Computed values

DD-RSH-CAM with spin-orbit coupling run on Cd3SiO5 (space group P4/nmm) finished: calculated energy gap = 3.75 eV
DD-r2SCANH with spin-orbit coupling run on Ta3BiO9 (space group P21/m) finished: calculated energy gap = 4.53 eV